Simulation summary

- half-Heusler TaFeSb (F-43m): LDA+SOC orientationally averaged effective hole mass (harmonic average) 1.005 m₀